Calculated properties

BeAg2TiS4 [I-42m, no. 121] by r²SCAN -> hole mass (harmonic mean over directions) 2.967 m_e
Nb2Mo2CN3 [Pm, no. 6] by SevenNet-l3i5 (machine-learned potential) -> bulk modulus 314 GPa
Si4C3Ge [Pmm2, no. 25], under 3 GPa by LAK -> computed band gap 0.00 eV
La2O3 [P-3m1, no. 164], under 8 GPa by HSE -> computed band gap 5.30 eV; vs experiment: La2O3 (hexagonal, P-3m1) at ambient pressure: band gap 5.8 eV
Sc3AgZn3Si2 [P-62m, no. 189] by BEEF-vdW -> density of states within about 0.2 eV of the Fermi level 0.292 states/eV per atom
KAuO2 [Cmcm, no. 63], (001) in-plane biaxial strain of -0.75% by optB88-vdW -> energy relative to the unstrained cell 0.481 meV/atom, mean in-plane stress, positive in tension -0.537 GPa
Sr2ZrTiO6 [C2/m, no. 12], (001) in-plane biaxial strain of -1.6% by r²SCAN -> energy relative to the unstrained cell 6.571 meV/atom, mean in-plane stress, positive in tension -5.177 GPa
MgCuAl [Imma] by HISS -> density of states within about 0.4 eV of the Fermi level 0.202 states/eV per atom
MgCdZn3S5 [R3m, no. 160] by PET-OMat-S+D3(BJ) (machine-learned potential) -> shear modulus (Hill average) 24.45 GPa, Young's modulus (Hill average) 65.53 GPa, elastic constant C11 107.2 GPa, elastic constant C12 48.84 GPa, elastic constant C13 44.39 GPa, elastic constant C33 125.0 GPa
TlGeSbCl6 [P312, no. 149] by vdW-DF2 (remark: doubtful: it relaxed to a cell whose proportions differ from the given one's by over 8%; without LO-TO splitting) -> top optical phonon 236 cm-1
Fr2PI5 [I4mm, no. 107] by r²SCAN -> mean electron mass 0.63 m_e
Nb2Mo2CN2 [Imm2] by vdW-DF2 -> volume 12.4 Å³/atom
GaAlNSb [R3m, no. 160] by HSE -> density of states within about 0.2 eV of the Fermi level 0.186 states/eV per atom
Au3Pd2 [I4/mmm, no. 139] by EAM (force field) -> bulk modulus 176 GPa
B4Sb3As [P-43m] by r²SCAN -> mean lattice thermal conductivity at 300 K 198.2 W/(m K), mean lattice thermal conductivity at 300 K with a single isotope of each element 288.7 W/(m K)
Cs2AgAuTe2 [P-6m2, no. 187] by GGA-PBEsol -> lowest optical phonon at the zone centre (negative if imaginary) 31.14 cm⁻¹